Simulation summary

Within r2SCAN on r2SCAN+rVV10 geometries, Al in place of Hf at the 180° domain wall on (010) in polar orthorhombic (Pca21) HfO2 (with the tetragonal pattern reversed and the polar layers in register, which is locally Pbca, charge -1, defect at (0, 0, 0) of the non-polar parent's cell, one defect per 53 Å² of wall, wall moving with oxygen crossing the cation plane) (remark: not checked against measurements) is found to have a barrier to domain-wall motion in the defect-free reference, same wall area of 0.856 eV.

Within PBEsol on r2SCAN+rVV10 geometries, Al on the Hf sublattice paired with a missing O atom at the 180° ferroelectric domain wall on (010) in polar orthorhombic (Pca2₁) Hf0.5Zr0.5O2 (tetragonal displacement pattern kept, polar layers unshifted, cations ordered on alternate (001) planes, +1 charge state, defect at (x, y, z) = (0, 0, 0) and (-0.25, -0.25, 0.25) of the nonpolar parent cell, 3-fold O site, areal defect density 1/(53 Å²) on the wall, which moves with no O leaving its cation tetrahedron) (remark: not checked against measurements) is found to have a barrier to domain-wall motion in the defect-free reference, same wall area of 0.127 eV.

La substituting for Hf at the 180° domain wall on (010) in ferroelectric orthorhombic (Pca2_1) HfO2 (with the tetragonal pattern reversed and the polar layers in register, which is locally Pbca, charge -1, defect at (0, 0, 0) of the non-polar parent's cell, one defect per 53 Å² of wall, wall moving with oxygen staying in its cation tetrahedron) was studied in HSE06 on r2SCAN+rVV10 geometries (remark: not checked against measurements), where its barrier to domain-wall motion in the defect-free reference, same wall area equals 1.934 eV.

H substituting for O at the 180° domain wall on (010) in ferroelectric orthorhombic (Pca2_1) HfO2 (tetragonal order parameter of opposite sign on the two sides, polar layers in registry, local Pbca stacking, charge q = +1, defect at (0.25, 0.25, 0.25) referred to the nonpolar parent cell, O site (CN 4), 53 Å² of wall per defect, wall moves by O shifting across the cation plane) was studied in r2SCAN+rVV10 (remark: not checked against measurements), where its barrier to domain-wall motion in the defect-free reference, same wall area equals 0.826 eV.